With r2SCAN+rVV10, we obtain for NaAgBr₄ (space group No. 14) a hole density-of-states effective mass of 4.3 m0, a N_V (300 K) of 2.3e+20 cm⁻³ and a splitting of the top two valence bands of 0.03 eV.